First-principles data

| Formula | Symmetry | System | Functional | Remark | Substitution energy E_sub [eV] |
|---|---|---|---|---|---|
| A15 triniobium germanide | - | W atom occupying a Nb lattice site (WNb), site fraction 1/24 | MACE-MPA-0 (machine-learned potential) | - | 0.35 |
| tungsten vanadium sulfide (WVS4) | P-6m2, no. 187 | Bi atom occupying a vanadium lattice site (Bi(V)), site fraction 1/4 | PBE+D3(BJ) | - | 5.04 |
| Ga2AlAs3 | P1 | Si substituting for Al (site 1 of 2), 1 in 4 | PBEsol | doubtful | 1.42 |
| Sn2GeSi | P3m1 | In substituting for Sn (next to 4 Ge), 1 in 16 | PBE+D3 | doubtful: it includes the strain energy of another functional's geometry | -0.01 |